Computed values

## AuCa2O2Br (R-3m, #166)
PET-MAD-S 1.6 (machine-learned potential) results
elastic tensor component C44: 16.92 GPa
ν_VRH: 0.328
longitudinal sound speed in the polycrystalline material: 4.179 km s⁻¹
transverse sound velocity vt of the polycrystalline aggregate: 2.114 km s⁻¹
Debye temperature ΘD from the average sound velocity: 260.2 K

## Ge4SF6 (R3)
SevenNet-l3i5+D3(BJ) (machine-learned potential) results
elastic tensor component C44: 5.61 GPa
ν_VRH: 0.368

## CdBeGe2P4 (I-4, #82)
PET-OMAD-S (machine-learned potential) results
elastic tensor component C44: 55.20 GPa
ν_VRH: 0.271
longitudinal sound speed in the polycrystalline material: 5.750 km s⁻¹
transverse sound velocity vt of the polycrystalline aggregate: 3.224 km s⁻¹
Debye temperature ΘD from the average sound velocity: 396.3 K

## In3GaSb4 (P-4m2)
LDA results
elastic tensor component C44: 31.31 GPa
ν_VRH: 0.285
empirical Vickers hardness estimate: 3.663 GPa
longitudinal sound speed in the polycrystalline material: 3.727 km s⁻¹
transverse sound velocity vt of the polycrystalline aggregate: 2.044 km s⁻¹
Debye temperature ΘD from the average sound velocity: 213.2 K

## Al5Ru3 (P-6m2, #187)
PET-OMat-S (machine-learned potential) results
elastic tensor component C44: 10.80 GPa
ν_VRH: 0.390

## Bi2PbSnO6 (R-3)
PET-MAD-S 1.6 (machine-learned potential) results
elastic tensor component C44: 33.12 GPa
ν_VRH: 0.287
longitudinal sound speed in the polycrystalline material: 3.662 km s⁻¹
transverse sound velocity vt of the polycrystalline aggregate: 2.001 km s⁻¹
Debye temperature ΘD from the average sound velocity: 261.9 K

## La3Au3BiSbPH3 (R3)
SevenNet-0+D3(BJ) (machine-learned potential) results
elastic tensor component C44: 24.87 GPa
maximum phonon frequency at Γ (simulation cell): 1186 cm^-1
enthalpy of mixing ΔH_mix from the R3 end members La3Au3Bi2SbH3 and La3Au3SbP2H3: -2.994 meV per atom
ν_VRH: 0.400
longitudinal sound speed in the polycrystalline material: 3.044 km s⁻¹
transverse sound velocity vt of the polycrystalline aggregate: 1.241 km s⁻¹

## AuNiTi2 (P4mm, #99)
MACE-MPA-0 (machine-learned potential) results
elastic tensor component C44: 85.17 GPa
ν_VRH: 0.314
longitudinal sound speed in the polycrystalline material: 4.897 km s⁻¹
transverse sound velocity vt of the polycrystalline aggregate: 2.553 km s⁻¹
Debye temperature ΘD from the average sound velocity: 342.8 K

## InAuZr (P63mc, #186)
SevenNet-l3i5 (machine-learned potential) results
elastic tensor component C44: 31.15 GPa
ν_VRH: 0.369
longitudinal sound speed in the polycrystalline material: 3.261 km s⁻¹
transverse sound velocity vt of the polycrystalline aggregate: 1.488 km s⁻¹
Debye temperature ΘD from the average sound velocity: 179.3 K

## ScTiMn4 (F-43m)
PBEsol results
elastic tensor component C44: 49.53 GPa
maximum spin magnetic moment on a single atom: 0.452 μB
ν_VRH: 0.399
longitudinal sound speed in the polycrystalline material: 6.222 km s⁻¹
transverse sound velocity vt of the polycrystalline aggregate: 2.553 km s⁻¹
Debye temperature ΘD from the average sound velocity: 367.7 K

## Ti2Ge3C5 (R3m, #160)
PET-OMAD-S (machine-learned potential) results
elastic tensor component C44: 61.61 GPa
ν_VRH: 0.290
longitudinal sound speed in the polycrystalline material: 7.445 km s⁻¹
transverse sound velocity vt of the polycrystalline aggregate: 4.051 km s⁻¹
Debye temperature ΘD from the average sound velocity: 582.5 K

## K5AgO2Te (P4/mmm)
MACE-MPA-0 (machine-learned potential) results
elastic tensor component C44: 7.38 GPa
maximum phonon frequency at Γ (simulation cell): 527.7 cm^-1
ν_VRH: 0.295
longitudinal sound speed in the polycrystalline material: 3.689 km s⁻¹
transverse sound velocity vt of the polycrystalline aggregate: 1.988 km s⁻¹
Debye temperature ΘD from the average sound velocity: 210.4 K

## Ga3Zn3Mo (R-3m, #166)
PET-MAD-S 1.6 (machine-learned potential) results
elastic tensor component C44: 57.01 GPa
ν_VRH: 0.234
longitudinal sound speed in the polycrystalline material: 4.931 km s⁻¹
transverse sound velocity vt of the polycrystalline aggregate: 2.906 km s⁻¹
Debye temperature ΘD from the average sound velocity: 381.0 K

## Hf2LiN3 (P-3m1, #164)
PET-OMAD-S (machine-learned potential) results
elastic tensor component C44: 49.16 GPa
ν_VRH: 0.242
longitudinal sound speed in the polycrystalline material: 5.162 km s⁻¹
transverse sound velocity vt of the polycrystalline aggregate: 3.011 km s⁻¹
Debye temperature ΘD from the average sound velocity: 443.6 K

## Al2Ru4TaTi (P4/mmm, #123)
PET-OMAD-S (machine-learned potential) results
elastic tensor component C44: 108.5 GPa
ν_VRH: 0.276
longitudinal sound speed in the polycrystalline material: 6.032 km s⁻¹
transverse sound velocity vt of the polycrystalline aggregate: 3.353 km s⁻¹
Debye temperature ΘD from the average sound velocity: 461.6 K

## CuBaP (P-6m2, #187)
PBEsol results
elastic tensor component C44: 35.84 GPa
ν_VRH: 0.246
longitudinal sound speed in the polycrystalline material: 4.586 km s⁻¹
transverse sound velocity vt of the polycrystalline aggregate: 2.662 km s⁻¹
Debye temperature ΘD from the average sound velocity: 312.3 K